DFT results

rhombohedral NaNiCl3 (space group R-3) by SCAN (remark: doubtful: it includes the strain energy of another functional's geometry) → energy of formation -1.5 eV/atom
hexagonal V4ZnC2S (space group P-6m2) by SG4 → volume 11 Å³/atom
tetragonal AuAlTe2 (space group I-42d) by HSE06 → mean electron mass 0.09 m_e
trigonal YPd2AgGa2 (space group P-3m1) by PET-OMat-S (machine-learned potential) → shear modulus (Hill average) 30.35 GPa, Young's modulus (Hill average) 82.43 GPa, elastic constant C11 172.2 GPa, elastic constant C12 88.48 GPa, elastic constant C13 72.34 GPa, elastic constant C33 102.3 GPa